First-principles data

We ran HSE06 on Cs2MgPbAsP [Pmm2] and found that its density of states within about 0.4 eV of the Fermi energy is 0.168 states/eV per atom.
We ran r²SCAN on Ti$_2$CGe [R$\bar{3}$m, No. 166] and found that its density of states within about 0.4 eV of the Fermi energy is 0.515 states/eV per atom.
We ran PBEsol on neutral interstitial lanthanum in MgLa$_{14}$Bi [P4/mmm, No. 123] (32 atoms per supercell) and found that its density of states within about 0.4 eV of the Fermi energy is 1.279 states/eV per atom.
When MoAlN$_2$ [P3m1, No. 156] is calculated with AM05, the density of states within about 0.4 eV of the Fermi energy is 0.621 states/eV per atom.
When a neutral palladium-site vacancy (site 3 of 5) in La$_3$TiPd$_{12}$ [P4/mmm, No. 123] (32 atoms per supercell) is calculated with PBEsol, the density of states within about 0.4 eV of the Fermi energy is 0.304 states/eV per atom.
When substitutional boron on the carbon site (site 3 of 3) in Ta$_6$C$_3$N [R3, No. 146] (sublattice concentration 1/12) is calculated with r²SCAN+SOC, the density of states within about 0.4 eV of the Fermi energy is 0.370 states/eV per atom.
We ran HSE06 on substitutional titanium on the zirconium site (site 2 of 2) in LaZr$_4$Se$_8$ [R$\bar{3}$m, No. 166] (sublattice concentration 1/16) and found that its density of states within about 0.4 eV of the Fermi energy is 0.339 states/eV per atom.
We ran HSE06 on a neutral platinum-site vacancy (next to 2 Ga, 8 Pt and 2 Y) in YPt$_6$Ga [P4/mmm, No. 123] (32 atoms per supercell) and found that its density of states within about 0.4 eV of the Fermi energy is 0.436 states/eV per atom.
When substitutional hafnium on the iridium site in A15 Mo$_3$Ir (sublattice concentration 1/8) is calculated with r²SCAN, the density of states within about 0.4 eV of the Fermi energy is 0.988 states/eV per atom.
We ran r²SCAN on a neutral tantalum antisite on the niobium site in ordered Ta$_{0.5}$Nb$_{0.5}$Ge$_2$ [C2/m, No. 12] (48 atoms per supercell) and found that its density of states within about 0.4 eV of the Fermi energy is 0.280 states/eV per atom.
We ran r²SCAN on a neutral iridium-site vacancy in IrB$_3$ [P6$_3$/mmc, No. 194] (32 atoms per supercell) and found that its density of states within about 0.4 eV of the Fermi energy is 0.295 states/eV per atom.
We ran r²SCAN on a neutral calcium-site vacancy (next to 2 Au and 5 Ga) in Ca$_4$AuGa$_3$ [Pmm2, No. 25] (32 atoms per supercell) and found that its density of states within about 0.4 eV of the Fermi energy is 0.624 states/eV per atom.
We ran r²SCAN on Pd$_5$SnSe [P4/mmm, No. 123] and found that its density of states within about 0.4 eV of the Fermi energy is 0.540 states/eV per atom.
When a neutral H interstitial in Zr3AuC [Cmcm] (30-atom cell) is calculated with PBEsol, the density of states within about 0.4 eV of the Fermi energy is 0.635 states/eV per atom.
When Sc3In2Al [P4/mmm] is calculated with r²SCAN, the density of states within about 0.4 eV of the Fermi energy is 0.757 states/eV per atom.
When Zr substituting for Ca in CaYAuSn [F-43m] (25% Zr) is calculated with WC, the density of states within about 0.4 eV of the Fermi energy is 0.610 states/eV per atom.